[GGA-PBEsol] Zr4CN2 (No. 119): phonon resistivity ρph perpendicular to c at room temperature = 40.22 μΩ·cm, 300 K lattice-scattering resistivity along c = 39.92 μΩ·cm, λ = 0.696, electronic mean free path ℓ at room temperature = 3.079 nm
[r²SCAN] Ta2W3Ti2 (No. 166): phonon resistivity ρph perpendicular to c at room temperature = 33.32 μΩ·cm, 300 K lattice-scattering resistivity along c = 34.76 μΩ·cm, λ = 0.847, electronic mean free path ℓ at room temperature = 2.829 nm